Simulation summary

At the r²SCAN level, Al₂N in P3, trigonal shows a formation energy of -1.00 eV/atom.
According to r²SCAN, GaFe₃NbZr in P3̄m1, trigonal has a formation energy of -0.26 eV/atom.
According to r2SCAN+rVV10, AlHg₃CuO₅ in P3̄m1, trigonal has a formation energy of -0.93 eV/atom.
At the r²SCAN level, Mg₅O₃ in P4/nmm, tetragonal shows a formation energy of -2.20 eV/atom.
At the r²SCAN level, Ni₄CoFe in Pmmm, orthorhombic shows a formation energy of -0.05 eV/atom.
According to r2SCAN+rVV10, IrY₂Se₅ in R3̄m, rhombohedral has a formation energy of -1.33 eV/atom.
According to r²SCAN, Fe5Be19Al5B in R3m has a formation energy of -0.19 eV/atom.
At the r2SCANh level, vanadium dioxide fluoride (VO₂F) in P1, triclinic shows a formation energy of -2.62 eV/atom.
At the r2SCAN+rVV10 level, Mn₇As₃ in P4, tetragonal shows a formation energy of -0.30 eV/atom.
At the r2SCAN+rVV10 level, CmPS₃ in I4̄2m, tetragonal shows a formation energy of -1.14 eV/atom.
At the r²SCAN level, Zn3InN3 in I4/mmm shows a formation energy of 0.19 eV/atom.
At the r2SCAN+U level, vanadium(II) phosphate (V₃(PO₄)₂) in Cmce, orthorhombic shows a formation energy of -2.45 eV/atom.
According to r2SCAN+U, YNiNbO5 in C2/m has a formation energy of -2.92 eV/atom.
At the r2SCAN+rVV10 level, CuPt₄Sb₃ in P6₃/mmc, hexagonal shows a formation energy of -0.33 eV/atom.
At the r2SCAN+rVV10 level, SnZn₂As₂Te in P3m1, trigonal shows a formation energy of -0.30 eV/atom.
According to r2SCAN+U+rVV10, VYI₅ in P2/c, monoclinic has a formation energy of -1.25 eV/atom.
According to r²SCAN, CrGaMnCoN₄ in P3m1, trigonal has a formation energy of -0.35 eV/atom.
According to r2SCAN+rVV10, TlRb₂CsAt₄ in R3̄m, rhombohedral has a formation energy of -1.29 eV/atom.
According to r²SCAN, Al₂OsFe₅ in P4̄m2, tetragonal has a formation energy of -0.17 eV/atom.
According to r2SCAN+rVV10, Co₃NiS₄ in P3̄m1, trigonal has a formation energy of -0.40 eV/atom.
At the r²SCAN level, Ba2Au in P4/nmm shows a formation energy of -0.53 eV/atom.
According to r2SCAN+rVV10, ScZrO2N in Ibca has a formation energy of -3.15 eV/atom.
At the r2SCAN+rVV10 level, AgCuPtS2 in Cmc21 shows a formation energy of -0.23 eV/atom.
At the r2SCAN+U level, Fe11V8O30 in P-1 shows a formation energy of -2.02 eV/atom.